Calculations on monoclinic Ag$_3$SbTe$_4$ (42$\bar{1}$) (space group C2/m) with r²SCAN+rVV10 yield a surface energy per unit area of 0.49 J/m^2. Calculations on monoclinic LiTl$_{11}$Pa$_4$F$_{32}$ (11$\bar{2}$) (space group Cm) with r²SCAN (remark: perhaps lowered by a distortion) yield a surface energy per unit area of 0.19 J/m^2. Calculations on the (010) surface of Ca4AlTaO8 (space group P21/c) with r²SCAN yield a surface energy per unit area of 1.25 J/m^2. With r²SCAN, we obtain for orthorhombic Ti$_3$Pt$_2$CuInSn$_2$ (051) (space group Imm2) (remark: may be polar) a surface energy per unit area of 1.74 J/m^2. With r²SCAN, we obtain for the (131) surface of HfGeSi (space group Cmcm) a surface energy per unit area of 1.32 J/m^2. With r²SCAN, we obtain for orthorhombic triiron boride (210) a surface energy per unit area of 2.86 J/m^2. Calculations on the (111) face of monoclinic hafnium zirconate (HfZrO$_4$) (space group P2$_1$) with r²SCAN yield a surface energy per unit area of 1.43 J/m^2. With r²SCAN, we obtain for tetragonal TaNiRh (103) (space group I4mm) (no spin) a surface energy per unit area of 2.56 J/m^2. Calculations on tetragonal Be$_{15}$Al$_2$Si$_{15}$P$_{32}$ (201) (space group P$\bar{4}$) with r²SCAN (remark: may be polar) yield a surface energy per unit area of 1.36 J/m^2. Calculations on the (100) face of tetragonal bismuth copper oxytelluride (BiCuOTe) (space group P4/nmm) with r²SCAN yield a surface energy per unit area of 0.36 J/m^2. With r²SCAN, we obtain for the (11-20) surface of Ca18HfOsMo4O36 (space group P-3) a surface energy per unit area of 0.90 J/m^2. Calculations on tetragonal SrNd$_2$Ga$_2$O$_7$ (113) (space group P4$_2$/mnm) with r²SCAN yield a surface energy per unit area of 1.48 J/m^2. With r²SCAN, we obtain for orthorhombic K$_3$HgInS$_4$ (101) (space group P2$_1$2$_1$2$_1$) a surface energy per unit area of 0.21 J/m^2. Calculations on the (0001) face of trigonal thallium(I) tungstate (Tl$_2$WO$_4$) (space group P$\bar{3}$m1) with r²SCAN+rVV10 (remark: may be polar) yield a surface energy per unit area of 0.49 J/m^2. With r²SCAN, we obtain for hexagonal BaCuH (0001) (space group P6$_3$/mmc) a surface energy per unit area of 0.30 J/m^2. With r²SCAN, we obtain for the (0001) surface of KMg4P3 (space group R-3m) (remark: may be polar) a surface energy per unit area of 0.72 J/m^2.